Simulation summary

Hf3S2Se4Te2Ti in Cm | PET-MAD-S 1.6 (machine-learned potential) (remark: doubtful: it includes the strain energy of another functional's geometry) | mixing energy relative to Hf2SSe2Te and Ti2SSe2Te in the Pm structure 14.70 meV per atom